| Crystal | System | Functional | Remark | Bond length O-N (to the adsorbate) [Å] |
|---|---|---|---|---|
| bare monoclinic ZrO2(-111) | surface O atom (bonded to N of the adsorbate; 2.7 Å above the adsorbate-free surface's top heavy atom) beside reacted NF3 (split into NO (with O from the slab, with no bond to the surface) and 3 × F (on Zr)), coverage 0.75 per nm² | r²SCAN+rVV10 | other products may be lower | 1.09 |